ligand dissociation Co(CH₃N(CH₃)CH₂CHN(CH₃)CH₃)Cl₂* → CoCl₂* + CH₃N(CH₃)CH₂CHN(CH₃)CH₃* on the (0001) facet of Co was studied in optB88-vdW//rev-vdW-DF2 (remark: this method puts whole depositions too far uphill), where its reaction energy for separately adsorbed reactants and products equals -0.65 eV.
The reaction Zr(dmae)* + F* + Hdmae(g) → Zr(dmae)2* + HF(g) (dmae = 2-dimethylaminoethoxide) at the added Zr atom (originally bonded to 6 F) on β-phase ZrF₄(100) with a single added ZrF₄ unit (lateral cell area of 1.54 nm²) was studied in rev-vdW-DF2//r2SCAN+rVV10 (remark: not checked against measurements), where its ligand uptake energy (negative = exothermic) equals -0.38 eV.
Within r2SCAN, a Cd_{Ga}-Si_{Ga} pair in wurtzite gallium mononitride (P6₃mc, No. 186) (charge state 0) (remark: such values missed their lab check, which had only other elements) is found to have an initial-state Ga 2p BE shift vs. the perfect crystal (avg. of 2 atoms, 2.7 Å from defect center) of 0.08 eV, an initial-state Ga 2p BE shift vs. the perfect crystal (avg. of 4 atoms, 4.2 Å from defect center) of 0.25 eV and an initial-state Ga 2p core-level binding energy shift relative to the pristine crystal for an atom 4.8 Å from the defect center of 0.19 eV.
Within LDA on r2SCAN+rVV10 geometries, the Rh(001)/P4mm-KNbO₃(001)/Rh(001) junction in short circuit (16 cation planes, NbO₂/KO terminated (bottom/top), fcc Rh electrodes strained to the film, abrupt monodomain model, P pointing toward the top interface) (remark: the same calculation in HSE06 missed its lab check; sensitive to the k-mesh; a band edge is near the Fermi level in r2SCAN+rVV10, so carriers may spill into the film) is found to have a conduction-band offset from the electrode Fermi level (P away from the interface) of 0.04 eV, an EC − EF at the interface that the polarisation points towards of -0.11 eV, a p-type Schottky barrier with polarisation pointing away from the interface of 1.49 eV and a hole Schottky barrier height with polarization pointing toward the interface of 1.63 eV.